Simulation summary

Q: What does DFT-LDA give for trigonal RbKZrF6 (No. 149) (remark: doubtful: it relaxed to a cell whose proportions differ from the given one's by over 8%)?
A: The enthalpy of formation is -3.8 eV/atom.